Calculated properties

formula & symmetry & system & method & calculated band gap [eV] \\
\hline
Li$_2$ZnPbO$_4$ & I-42m & - & GW (G0W0@HSE06) & 3.07 \\
In$_2$AlP$_2$As & P3m1 & -1.5% biaxial strain in the (0001) plane & LDA (VWN) & 0.81 \\
Ca2AsPS6 & R3 & +1% biaxial strain in the (0001) plane & HSE06+D3 & 3.44 \\
Sc$_3$In$_2$GaN$_6$ & P3m1 & - & HISS & 2.88 \\
Sc$_2$Ni$_2$Sn & Immm & - & r2SCAN meta-GGA & 0.00 \\
Ti$_4$Al$_3$ & I4/mmm & - & HSE06 hybrid DFT & 0.00 \\
Ca$_2$ZnGa & Fm-3m & on the lattice of Ca2AuGa & HSE06 hybrid DFT & 0.00 \\
TaNbO$_2$Br$_4$I$_2$ & Cm & +0.8% uniaxial strain along [001] & HSE06+D3(BJ) & 1.75 \\